Computed values

PBEsol on HSE06 geometries run on SiO2/Si(110) structure after nitridation, model's only Si atom bonded to three O and one H in the amorphous SiO2 in a stack (remark: atoms' shifts narrowly missed their lab check; one small model of the interface; the frozen core made Si's shifts 12% too large in test molecules; includes this model's interface dipole) finished: initial-state Si 2p binding-energy shift (relative to the mean line inside the Si) = 0.69 eV
HSE06 on r2SCAN geometries run on InGaZnO4 in the amorphous phase, O atom (bonded to 3 Ga; 2.55 Å from the defect) at an O vacancy holding one H (charge -1; as H on metal; the missing O was bonded to 1 In, 1 Ga and 1 Zn; nearest metals In at 1.6 Å, Ga at 1.7 Å, Zn at 2.5 Å, Zn at 2.7 Å and Ga at 3.7 Å) (remark: such values missed their lab check; a learned potential made the glass; metals trap two of the electrons, and in HSE06 such forms are almost never as stable as charge +1) finished: quadrupole coupling C_Q of ¹⁷O = 5.90 MHz
a collision-limit estimate on ωB97M-V//PBE0-D3(BJ) run on gas-phase reaction ZnMe → Zn + Me (remark: not checked against measurements) finished: log10 of an upper bound on the high-pressure rate constant in s⁻¹ (200 °C) = 7.8, log10 of an upper bound on the high-pressure rate constant in s⁻¹ (300 °C) = 9.1, log10 of an upper bound on the high-pressure rate constant in s⁻¹ (400 °C) = 10.0
rev-vdW-DF2 run on the reaction CH3NC* → CH2NC* + H* on Ni(111) (remark: not checked against measurements) finished: reaction energy (each species adsorbed separately) = 0.39 eV